CaAg2Te2 (P-3m1, no. 164) | HSEsol | calculated minimum direct energy gap 1.78 eV | crystal density 6.38 g/cm^3 | decomposition energy (negative if stable) -6 meV atom⁻¹